At the r²SCAN (VASP, relaxed, spin orbit: False) level, In for Si in the film (site 1, with 4 Ti and 2 Si as neighbours) at a contact of amorphous Ti0.50Si0.50 on Si, sample 16 shows a bulk-to-site segregation energy of -1.70 eV, a ΔΦ_Bn of 0.0577 eV and a ΔV on dopant incorporation of 3.80 Å3.
At the r²SCAN (VASP, relaxed) level, substitutional In on Si site 2 (1 Ti, 2 Ge and 2 Si neighbors) in plane 1 of the amorphous Ti₀.₃₃(Si,Ge)0.67/Si₀.₅Ge₀.₅ interface (sample 2) shows a bulk-to-site segregation energy of -0.601 eV, a ΔΦ_Bn of 0.0665 eV and a ΔV on dopant incorporation of 7.65 Å3.
According to PET-MAD (a learned potential, unrelaxed), B for Si in plane 2 (site 3, with 1 Ti, 2 Ge and 2 Si as neighbours) at a contact of amorphous Ti0.50(Si,Ge)0.50 on Si0.5Ge0.5, sample 6 has a bulk-to-site segregation energy of 0.0279 eV.
At the r²SCAN (VASP, relaxed) level, the Se_Si defect at film site 7 of Si/a-Ti₀.₅₀Si₀.₅₀ interface sample 8 (coordination environment: 6 Ti, 2 Si) shows a bulk-to-site segregation energy of -1.55 eV, a ΔΦ_Bn of -0.0518 eV and a ΔV on dopant incorporation of -1.71 Å3.
At the r²SCAN (VASP, relaxed) level, B substituting for Si in plane 2 (site 2, 4 Si neighbors) at the a-Ti₀.₅₀Si₀.₅₀/Si interface, sample 10 shows a bulk-to-site segregation energy of -0.382 eV, a ΔΦ_Bn of 0.350 eV and a ΔV on dopant incorporation of -11.5 Å3.
According to PET-MAD (a learned potential, unrelaxed), the Sn_Si defect at film site 9 of Si/a-Ti₀.₆₂Si₀.₃₈ interface sample 4 (coordination environment: 7 Ti, 2 Si) has a bulk-to-site segregation energy of 0.056 eV.
According to r²SCAN (VASP, relaxed), an amorphous Ti₀.₅₀(Si,Ge)0.50 contact to Si₀.₅Ge₀.₅ (sample 11) with one Ge atom in the film (site 3, coordinated to 1 Ti and 3 Ge) replaced by As has a bulk-to-site segregation energy of -1.24 eV, a ΔΦ_Bn of -0.0276 eV and a ΔV on dopant incorporation of 4.18 Å3.
At the HSE06 (our DFT code, unrelaxed) level, P_Si at the a-Ti₀.₃₃(Si,Ge)0.67/Si₀.₅Ge₀.₅ contact (sample 2, plane 5, site 1, neighbours: 2 Ge, 2 Si) shows a bulk-to-site segregation energy of -0.536 eV and a ΔΦ_Bn of -1.38 eV.
At the r²SCAN (VASP, relaxed) level, Ga for Si in plane 3 (site 1, with 2 Ge and 2 Si as neighbours) at a contact of amorphous Ti0.50(Si,Ge)0.50 on Si0.5Ge0.5, sample 10 shows a bulk-to-site segregation energy of -0.374 eV, a ΔΦ_Bn of 0.347 eV and a ΔV on dopant incorporation of -1.42 Å3.